Simulation summary

| Compound | System | Method | Remark | Surface stress along the cell's 6.76 Å edge (positive if tensile) [N/m] | Surface stress perpendicular to the cell's 6.76 Å edge (positive if tensile) [N/m] | Magnitude of the shear surface stress along the cell's 6.76 Å edge [N/m] |
|---|---|---|---|---|---|---|
| free-standing ZrO2 slab (parent phase: monoclinic P21/c, orientation: (-111), cation layers: 5) | 1×2 surface cell, no adsorbates | r²SCAN+rVV10 | not checked against measurements | 3.61 | 2.17 | 0.16 |